Simulation summary

compound & space group & theory & remark & ΔE (vs. P63/mmc phase) [meV atom⁻¹] \\
\hline
AsPtSr & I4$_1$md & OFR2 & doubtful: it includes the strain energy of another functional's geometry & -13.28 \\
beta-YAl3 & R-3m & LDA & doubtful: it includes the strain energy of another functional's geometry & -4.62 \\
rock-salt ScSe & - & HSE06 & doubtful: it includes the strain energy of another functional's geometry & 42.79 \\
Hf2GaC & R-3m & HSE06 & doubtful: it includes the strain energy of another functional's geometry & 28.01 \\